Simulation summary

Calculations on the reaction O-H* + VO(OiPr)3 → O-V(OH)(OiPr)3* (addition across a double bond) on α-cristobalite SiO2(101) with single silanols (one OH per surface Si) at 4.9 per nm² (surface cell area 1.63 nm²) with transition-state theory on ωB97M-V//r²SCAN+rVV10 (remark: not checked against measurements) yield a log10(k/s⁻¹) from the adsorbed state at 100 °C of -3.8, a log10(k/s⁻¹) from the adsorbed state at 200 °C of -0.4, a log10(k/s⁻¹) from the adsorbed state at 300 °C of 1.8 and a log10(k/s⁻¹) from the adsorbed state at 400 °C of 3.4.

With r²SCAN on r²SCAN+rVV10 geometries, we obtain for a surface F atom (bonded to Hf; 0.5 Å below the adsorbate-free surface's top heavy atom) beside intact adsorbed dicobalt hexacarbonyl tert-butylacetylene on fluorinated monoclinic HfO2(-111) surface (18.3 F/nm²) (θ = 0.76 nm⁻²) (remark: the surface is metastable, as it has a lower form; a bond of the surface opens; less sure, as electrons probably drifted into a level that the hole pulls down) a final-state Bader charge of F, including the core-hole charge of 0.04 e.